DFT results

HSE06 predicts that monoclinic KGaSe<sub>2</sub> in C2/c has a conduction-band effective mass of 0.26 mₑ.
rMS-RPBEl predicts that a sodium-for-titanium substitution (Na<sub>Ti</sub>) in rhombohedral BaTiO<sub>3</sub> (1 in 7) has a net spin magnetic moment per cell of 2.999 μ_B and a max. atomic spin moment m<sub>s</sub> of 0.208 μ_B.